First-principles data

## Cs3MoO3Br3 [R3]
r²SCAN results
enthalpy of formation: -2.0 eV atom⁻¹

## HgZn5S4Te2 [No. 146]
GGA-PBEsol results
average electron effective mass: 0.11 mₑ

## ordered MgAu5Al0.5Ga0.5 [No. 115]
r²SCAN results
reflectance at 589 nm: 71.93 %
index of refraction n for 589 nm light: 1.570
optical constant k at λ = 589 nm: 3.971
index of refraction n for 193 nm light: 1.271
optical constant k at λ = 193 nm: 1.454

## Hf2Zr2C3O [No. 166], pressure: 15 GPa
PET-OMAD-S (machine-learned potential) results
B0: 268 GPa